- BaPd (010) (Cmcm) contact to BaPdS₂ (110) (Cmcm): r2SCAN+rVV10 with HSE06 band edges (remark: this method failed a lab check: a barrier's change between two metals on one substrate) barrier height ΦBn -0.172 eV, barrier height ΦBp 1.37 eV
- Co₂Si (001) (Pnma) contact to Ba₃GeO (010) (Pnma): r2SCAN+rVV10 with HSE06 band edges (remark: this method failed a lab check: a barrier's change between two metals on one substrate) barrier height ΦBn 0.807 eV, barrier height ΦBp -0.227 eV
- TiC (100) (Fm3̄m) contact to Ag₃AsS₃ (112̄0) (R3c): r2SCAN+rVV10 with HSE06 band edges (remark: this method failed a lab check: a barrier's change between two metals on one substrate) barrier height ΦBn 1.56 eV, barrier height ΦBp 0.219 eV
- AlTi₄N₃ (0001) (P6₃/mmc) contact to InAs (111)A (F4̄3m): r2SCAN+rVV10 with HSE06 band edges (remark: this method failed a lab check: a barrier's change between two metals on one substrate) barrier height ΦBn 0.0173 eV, barrier height ΦBp 0.273 eV
- TiSi2 on AlGaSb2(001): r2SCAN with HSE06 band edges (remark: this method failed a lab check: a barrier's change between two contacts on one III–V crystal; this method failed a lab check: a barrier's change between two nitrides or other such compounds on Si or Ge) barrier height ΦBn 0.380 eV, barrier height ΦBp 0.468 eV
- ZrSiS (001) (P4/nmm) contact to InSiTe₃ (0001) (P3̄1m): r2SCAN+rVV10 with HSE06 band edges (remark: this method failed a lab check: a barrier's change between two metals on one substrate) barrier height ΦBn 0.136 eV, barrier height ΦBp 0.737 eV
- a-B₀.₇Si₀.₃O₁.₆₅ on top of 4H-SiC: r2SCAN with hybrid band edges (remark: a learned potential made the glass; this method failed a lab check: barrier for electrons) conduction band offset ΔEc (positive if lower in 4H-SiC) 3.64 eV
- P-31m Ta2N(11-2-1) on F-43m InP(110): r2SCAN+rVV10 with HSE06 band edges (remark: this method failed a lab check: a barrier's change between two metals on one substrate) barrier height ΦBn 0.260 eV, barrier height ΦBp 1.12 eV
- monolayer SnS/Mo (110) interface: r2SCAN+rVV10 with HSE06 band edges (remark: the sheet didn't stay whole; this method failed a lab check: a barrier's change between two contacts, against spectra) barrier height ΦBn 0.701 eV, barrier height ΦBp 1.44 eV
- HfTe₅ (010) (Cmcm) contact to Bi₄O₇ (100) (P1̄), lattice match 2: r2SCAN+rVV10 with HSE06 band edges (remark: this method failed a lab check: a barrier's change between two metals on one substrate) barrier height ΦBn 1.22 eV, barrier height ΦBp 0.874 eV
- Cr (110) (Im3̄m) contact to CsGeI₃ (112̄0) (R3m): r2SCAN+rVV10 with HSE06 band edges (remark: this method failed a lab check: a barrier's change between two metals on one substrate) barrier height ΦBn 0.748 eV, barrier height ΦBp 0.320 eV
- YPt₃ (100) (Pm3̄m) contact to Ge₂As₂Te₅ (0001) (P3̄m1): r2SCAN+rVV10 with HSE06 band edges (remark: this method failed a lab check: a barrier's change between two metals on one substrate) barrier height ΦBn 0.170 eV, barrier height ΦBp 0.282 eV
- YbIn (100) (Pm3̄m) contact to Sr₃GeO (010) (Pnma): r2SCAN+rVV10 with HSE06 band edges (remark: this method failed a lab check: a barrier's change between two metals on one substrate) barrier height ΦBn 0.736 eV, barrier height ΦBp -0.0781 eV
- Pnma SrRuO3(101) on F-43m BN(100): r2SCAN+rVV10 with HSE06 band edges (remark: this method failed a lab check: a barrier's change between two metals on one substrate) barrier height ΦBn 4.43 eV, barrier height ΦBp 1.37 eV
- Al (100) (Fm3̄m) contact to Cu₃NbS₄ (100) (P4̄3m): r2SCAN+rVV10 with HSE06 band edges (remark: this method failed a lab check: a barrier's change between two metals on one substrate) barrier height ΦBn 0.635 eV, barrier height ΦBp 1.94 eV
- fluorite-structured CeO₂ (111)–TiN (001) interface: r2SCAN+rVV10 with HSE06 band edges barrier height ΦBn 0.715 eV
- Im-3m Ta(100) on Pmc21 InGaN2(010) [wurtzite (10-10)]: r2SCAN+rVV10 with HSE06 band edges (remark: this method failed a lab check: a barrier's change between two metals on one substrate) barrier height ΦBn -0.458 eV, barrier height ΦBp 2.05 eV
- Re (0001) (P6₃/mmc) contact to PbF₂ (111) (Fm3̄m): r2SCAN+rVV10 with HSE06 band edges (remark: this method failed a lab check: a barrier's change between two metals on one substrate) barrier height ΦBn 1.98 eV, barrier height ΦBp 3.45 eV
- Ta₂C (0001) (P3̄m1) contact to CsICl₂ (011̄2) (R3̄m): r2SCAN+rVV10 with HSE06 band edges (remark: this method failed a lab check: a barrier's change between two metals on one substrate) barrier height ΦBn 1.60 eV, barrier height ΦBp 1.61 eV
- Au (110) (Fm3̄m) contact to ScN (100) (Fm3̄m), lattice match 2: r2SCAN+rVV10 with HSE06 band edges (remark: this method failed a lab check: a barrier's change between two metals on one substrate) barrier height ΦBn 0.0640 eV, barrier height ΦBp 0.859 eV
- C2/m NbAs2(001) on R-3 ZnSnF6(01-12): r2SCAN+rVV10 with HSE06 band edges (remark: this method failed a lab check: a barrier's change between two metals on one substrate) barrier height ΦBn 0.387 eV, barrier height ΦBp 5.94 eV
- ScNi₂ (111) (Fd3̄m) contact to BaGeO₃ (001) (P2₁2₁2₁): r2SCAN+rVV10 with HSE06 band edges (remark: this method failed a lab check: a barrier's change between two metals on one substrate) barrier height ΦBn 0.278 eV, barrier height ΦBp 5.23 eV
- BP (001)/LaSi interface: r2SCAN with HSE06 band edges (remark: this method failed a lab check: a barrier's change between two contacts on one III–V crystal; this method failed a lab check: a barrier's change between two nitrides or other such compounds on Si or Ge) barrier height ΦBn 0.933 eV, barrier height ΦBp 1.01 eV
- V (110) (Im3̄m) contact to As₂Se₃ (010) (P2₁/c): r2SCAN+rVV10 with HSE06 band edges (remark: this method failed a lab check: a barrier's change between two metals on one substrate) barrier height ΦBn 1.66 eV, barrier height ΦBp 0.303 eV
- CoSi (100) (P2₁3) contact to SrTiO₃ (100) (Pm3̄m): r2SCAN+rVV10 with HSE06 band edges (remark: this method failed a lab check: a barrier's change between two metals on one substrate) barrier height ΦBn 0.437 eV, barrier height ΦBp 2.90 eV
- Al (110) (Fm3̄m) contact to LiAlSi (110) (F4̄3m): r2SCAN+rVV10 with HSE06 band edges (remark: this method failed a lab check: a barrier's change between two metals on one substrate) barrier height ΦBn 0.161 eV, barrier height ΦBp 0.303 eV
- Fm-3m Al(110) on P-1 Nb2Se9(010), fit 3: r2SCAN+rVV10 with HSE06 band edges (remark: this method failed a lab check: a barrier's change between two metals on one substrate) barrier height ΦBn 0.918 eV, barrier height ΦBp 0.570 eV
- rhombohedral perovskite-structured LaAlO₃ (101̄0)–AgMg (110) interface: r2SCAN+rVV10 with HSE06 band edges barrier height ΦBn 1.33 eV
- AlP (001)/Bi interface: r2SCAN with HSE06 band edges (remark: this method failed a lab check: a barrier's change between two contacts on one III–V crystal; this method failed a lab check: a barrier's change between two nitrides or other such compounds on Si or Ge) barrier height ΦBn 0.495 eV, barrier height ΦBp 1.76 eV
- NiSi₂ (111) (Fm3̄m) contact to Er₂O₂Se (0001) (P3̄m1), lattice match 2: r2SCAN+rVV10 with HSE06 band edges (remark: this method failed a lab check: a barrier's change between two metals on one substrate; 4f levels left out) barrier height ΦBn 1.59 eV, barrier height ΦBp 1.38 eV
- NdHg (100) (Pm3̄m) contact to CdSiAs₂ (101) (I4̄2d): r2SCAN+rVV10 with HSE06 band edges (remark: this method failed a lab check: a barrier's change between two metals on one substrate; 4f levels left out) barrier height ΦBn 0.361 eV, barrier height ΦBp 1.09 eV
- Cu(111) on ZrO2(100) (polar orthorhombic hafnia structure): r2SCAN+rVV10 with HSE06 band edges barrier height ΦBn 1.36 eV; vs lab value: Cu on ZrO2: Schottky barrier for electrons 3.25 eV (ALD film on (100) Si, internal photoemission)